Simulation summary

Crystal & Symmetry & Case & Theory & Remark & Result & measured \\
\hline
TlBiSeTe & R3m & (11$\bar{2}$0)-oriented surface, 6.5 Å film & HSEsol & doubtful: the step to a band edge, which was taken from another method's bands, may not hold here & CBM depth below vacuum 4.16 eV & - \\
ScInN2 & R-3m & neutral Sc vacancy, 28-atom cell & DFT (PBE) & doubtful: the moment doesn't fit the electron count, so bands are partly filled on this k-mesh & net spin magnetization integrated over the cell 0.835 μB; maximum spin magnetic moment on a single atom 0.072 μB & - \\
Co$_2$ZrSi$_2$ & I4/mmm & (100)-oriented surface, 7.4 Å film & WC & doubtful: it includes the strain energy of another functional's geometry & surface energy per unit area 2.99 J/m2 & - \\
L11 NiCu & R-3m & (10-10) surface, 5.0 Å film & DFT (PBEsol) & - & mean nearest-neighbor separation 2.404 angstrom; separation of the film's two opposite outermost atomic planes 4.203 angstrom; shortest interatomic distance 2.351 angstrom & - \\
SiSn & Imm2 & Mg substituting for Si (site 2 of 3), 1 in 15 & mBJ & - & theoretical largest gap near E$_F$ 0.553 eV; theoretical occupied-unoccupied gap 0.000 eV & - \\
rock-salt ScN & Fm-3m & (110) surface, 8.0 Å film & DFT-LDA & - & workfunction 3.56 eV & - \\
In$_4$Te$_2$SeS & Cm & - & MACE-MPA-0+D3(BJ) (machine-learned potential) & - & formation energy per atom -0.38 eV atom⁻¹ & - \\
GaF$_3$ & R$\bar{3}$c & - & DFT (PBE) & - & a-axis lattice constant 5.089 angstrom; cell parameter along the c axis 13.38 angstrom & a = 5, c = 12.97 Å (VF3 type) \\
C49 TiSi$_2$ & - & (110)-oriented surface, 10.3 Å film & DFT (PBE) & - & surface energy per unit area 1.83 J/m2 & - \\
HfTaCN & R3m & H$_{i}^{0}$, 28-atom cell, from the pure elements & PET-OMAD-S (machine-learned potential) & - & formation enthalpy 1.51 eV & - \\
Na$_6$ZnSn$_2$ & C2/m & Sb$_{Sn}$, 12.5% Sb & DFT (r2SCAN) & - & electronic density of states near the Fermi level (within about 0.4 eV) 0.137 states/eV per atom & - \\
Ca$_6$As$_2$I$_2$ClBr$_3$ & P$\bar{4}$m2 & - & SevenNet-l3i5 (machine-learned potential) & - & cell volume per atom 31.5 A^3/atom & - \\